Computed values

r2SCAN meta-GGA predicts that La8ZnIn3 in Cmc21 has a dNN(La–Zn) of 3.10 angstrom and a dNN(La–In) of 3.25 angstrom.
r2SCAN meta-GGA gives Sc8Au2C3N3 in P-3m1 a dNN(Sc–C) of 2.17 angstrom, a dNN(Sc–N) of 2.19 angstrom and a dNN(Sc–Au) of 2.86 angstrom.